First-principles data

Calculations on F migration by the interstitial mechanism in Ti2N in P42/mnm (at the highest saddle for diffusion in three dimensions, F next to 4 Ti and 3 N) with r2SCAN yield a minimum F-Ti distance of 1.91 Å, a minimum F-N distance of 2.27 Å, a distance from F to the nearest ideal Ti lattice site of 1.68 Å and a F hop length of 1.77 Å.